crystal  system  functional  remark  result
a-SiO2 with a surface OH coverage of 4.1 per nm²  reaction C4H12NOSi* + H* → C4H13NOSi at a full inhibitor layer of bis(dimethylamino)dimethylsilane (bound by SiMe2(NMe2)2 + H* → SiC4H12N* + C2H7N; 2.1 per nm²), 1.45 nm² cell  transition-state theory on optB88-vdW//r2SCAN+rVV10  r2SCAN+rVV10 missed its lab check on layers' densities and losses; a lower path may exist; one patch of a glass that a learned potential made; the adsorbed product is no minimum; the loss may only thin the layer; the products lie above the transition state; the slab has a lower form  lg(r_net / s⁻¹) per site, competing pathways excluded, T = 150 °C -10.0; lg(r_net / s⁻¹) per site, competing pathways excluded, T = 250 °C -4.5; lg(r_net / s⁻¹) per site, competing pathways excluded, T = 350 °C -0.8; lg(r_net / s⁻¹) per site, competing pathways excluded, T = 450 °C 1.6
amorphous Si3N4 with 4.3 NH2 and 4.3 NH per nm²  reaction [C5H7O2]* + Ru(EtCp)(dmpd) → dmpd* + [C5H7O2]Ru(EtCp) (Ru(EtCp)(dmpd) = (2,4-dimethylpentadienyl)(ethylcyclopentadienyl)ruthenium) at a full inhibitor layer of acetylacetone (enol) (bound by Hacac + NH2* → C5H7O2* + NH3; 3.4 per nm²), 1.16 nm² cell, gas at 10 Pa  transition-state theory on r2SCAN+rVV10  not checked against measurements; a structure isn't fully relaxed; from a constrained structure, not a true saddle; its edge-sharing tetrahedra may be unusually reactive; one patch of a glass that a learned potential made; the final products' energy is unknown; the slab has a lower form; with estimated vibrations  lg(r_net / s⁻¹) per site, competing pathways excluded, T = 150 °C -90.9; lg(r_net / s⁻¹) per site, competing pathways excluded, T = 250 °C -73.7; lg(r_net / s⁻¹) per site, competing pathways excluded, T = 350 °C -62.0
bare Ru(0001)  reaction Hf(MeCp)2Me(OMe) → C14H19HfO* + H* (by C-H scission; Hf(MeCp)2Me(OMe) = methoxo(methyl)bis(methylcyclopentadienyl)hafnium) at a full inhibitor layer of bis(dimethylamino)dimethylsilane (bound by SiMe2(NMe2)2 → SiC6H17N2* + ½ H2; 1.9 per nm²), less one molecule per cell,, 1.57 nm² cell, gas at 10 Pa  transition-state theory on rev-vdW-DF2//r2SCAN+rVV10  not checked against measurements; assumes that the H is carried off; with estimated vibrations  lg(r_net / s⁻¹) per site, competing pathways excluded, T = 150 °C 4.0; lg(r_net / s⁻¹) per site, competing pathways excluded, T = 250 °C 2.9; lg(r_net / s⁻¹) per site, competing pathways excluded, T = 350 °C 1.8